{"compound": "PrSF", "space_group": "P4/nmm", "method": "DFT-r2SCAN", "conduction-band effective mass [m0]": 0.40}